Calculated properties

HSE06-D3(BJ) on r2SCAN+rVV10 geometries run on one N atom on free-standing graphene with a trivacancy (remark: barely checked against measurements) finished: E(host) + E(free atom) − E(host + atom) at the lowest-energy site = 8.58 eV, E(adsorbed) − E(sheet) − ½E(N2), deepest site = -3.71 eV, energy relative to an adatom on the pristine sheet, at its deepest site = -8.17 eV
HSE06+rVV10 on r2SCAN+rVV10 geometries run on one Pb atom on free-standing graphene bearing a double vacancy with 4 rim substitutions alternating between N and O (remark: the same calculation in r2SCAN+rVV10 missed its lab check) finished: −ΔE_ads at the most stable site, relative to the free atom = 2.25 eV, relative energy of the permeation transition state (reference: isolated atom) = 0.70 eV, energy at the most stable site relative to an adatom on the pristine sheet = -1.79 eV, ETS for penetration vs. adatom on the pristine sheet = 1.16 eV
r²SCAN run on Ru (ruthenium) in P63/mmc, defect pair of aluminum and off-center chlorine, each replacing one ruthenium atom,, 96-site supercell, 3.68 Å apart, on lattice sites 4.27 Å apart, sharing 3 host neighbours, Cl beside 3 Ru (remark: this method missed its lab check on indium's pairs in Cu and Ag; may include binding to the vacancy beside Cl; the interaction reaches far, so further shells and periodic images may matter) finished: binding energy (positive for attraction) = -0.080 eV
RPBE on rescaled r2SCAN geometries run on Al (aluminum) in Fm-3m, Mn_Al + H_i defect complex, 108-site supercell, 1.70 Å apart, sharing 4 host neighbours, H beside 5 Al (remark: not checked against measurements; the functionals find different magnetic states; may not be converged with the k-mesh) finished: binding energy (positive for attraction) = 0.121 eV
RPBE on r2SCAN+rVV10 geometries run on one Pd atom on free-standing monolayer 1H-MoSe2 with two neighbouring empty Se columns (remark: the same calculation in r2SCAN+rVV10 missed its lab check) finished: −ΔE_ads at the most stable site, relative to the free atom = 3.07 eV, energy at the most stable site relative to an adatom on the pristine sheet = -1.68 eV
HSE06-D3(BJ) on r2SCAN+rVV10 geometries run on one Cl atom on free-standing graphene with a V2 defect (remark: barely checked against measurements) finished: E(host) + E(free atom) − E(host + atom) at the lowest-energy site = 1.33 eV, E(adsorbed) − E(sheet) − ½E(Cl2), deepest site = -0.01 eV, energy relative to an adatom on the pristine sheet, at its deepest site = -0.65 eV
r2SCAN+rVV10 run on one Ca atom on free-standing graphene with a divacancy whose 4 rim atoms are replaced by N and O in turn (remark: this method missed its lab check) finished: −ΔE_ads at the most stable site, relative to the free atom = 4.38 eV, relative energy of the permeation transition state (reference: isolated atom) = -2.98 eV, most favorable site energy measured from bulk calcium = -2.15 eV, energy relative to bulk Ca at the transition state for passing through = -0.74 eV, energy at the most stable site relative to an adatom on the pristine sheet = -3.19 eV, ETS for penetration vs. adatom on the pristine sheet = -1.79 eV
rev-vdW-DF2 on r2SCAN+rVV10 geometries run on single Sc atom on freestanding monolayer 1H-WSe2 with one W and three adjacent Se atoms removed from the upper face (remark: the same calculation in r2SCAN+rVV10 missed its lab check) finished: −ΔE_ads at the most stable site, relative to the free atom = 6.21 eV, relative energy of the permeation transition state (reference: isolated atom) = -5.72 eV, energy at the most stable site relative to an adatom on the pristine sheet = -4.72 eV, ETS for penetration vs. adatom on the pristine sheet = -4.24 eV